Computed values

When Mg2Sc2O5 (P-1) is calculated with r2SCAN, the mean atomic volume is 10.8 Å3/atom.